First-principles data

| crystal | case | theory | remark | result |
|---|---|---|---|---|
| parallel bilayer of PtS2 on H-MoTe2 in AbA AbC stacking | stacking written from the bottom layer up, anion sites capitalized, lattice mismatch fully accommodated by strain | HSE06-D3(BJ) on r2SCAN+rVV10 geometries | not checked against measurements; sensitive to the layer spacing, which this method didn't relax | relative stacking energy (AbA BcA set to zero) 197.48 meV per unit cell |
| parallel bilayer of ZrS2 on H-MoTe2 midway between AbA BcA and AbA CaB stacking | stacking written from the bottom layer up, anion sites capitalized, lattice mismatch fully accommodated by strain | LDA | not checked against measurements; rough, as the gap is nearly or fully closed | relative stacking energy (AbA BcA set to zero) 42.09 meV per unit cell; spacing of the atomic planes bounding the van der Waals gap 3.140 Å; Δφ (electrostatic potential in vacuum, above minus below) -484.9 mV |
| a parallel bilayer of CdI2-type ZnCl2 on H-MoTe2 in AbA AbC stacking | sites lettered from the bottom, anions in capitals, strained to a common lattice | rev-vdW-DF2 | not checked against measurements; sensitive to the choice of valence shells | relative stacking energy (AbA BcA set to zero) 53.92 meV per unit cell; spacing of the atomic planes bounding the van der Waals gap 3.887 Å |